strontium disulfide in I4/mcm, self-trapped electron
functional: DFT (r2SCAN)
polaron stabilization energy: 0.83 eV
energy level below the conduction band minimum: 2.07 eV
strain energy of the distorted lattice: 1.24 eV
hopping energy barrier E_hop: 0.61 eV

MgZn2O3 in Imm2, self-trapped electron
functional: DFT (r2SCAN)
remark: no self-trapped carrier was found
polaron stabilization energy: 0.00 eV

MgGeN2 in Cm, self-trapped electron
functional: DFT (r2SCAN)
remark: no self-trapped carrier was found
polaron stabilization energy: 0.00 eV

dibarium trisilicate in P21/c, self-trapped hole
functional: DFT (r2SCAN)
polaron stabilization energy: 1.16 eV
trap level above the valence band edge: 2.64 eV
strain energy of the distorted lattice: 1.48 eV

Tb3ONSe2 in C2/m, self-trapped hole
functional: DFT (r2SCAN)
remark: no self-trapped carrier was found
polaron stabilization energy: 0.00 eV

moganite (silica), self-trapped electron
functional: DFT (r2SCAN)
polaron stabilization energy: 0.16 eV
energy level below the conduction band minimum: 3.50 eV
strain energy of the distorted lattice: 3.34 eV

sulvanite Cu3NbTe4, self-trapped hole
functional: r2SCAN+rVV10
remark: no self-trapped carrier was found
polaron stabilization energy: 0.00 eV

Ga5As3S3 in Pmm2, self-trapped hole
functional: DFT (r2SCAN)
remark: no self-trapped carrier was found
polaron stabilization energy: 0.00 eV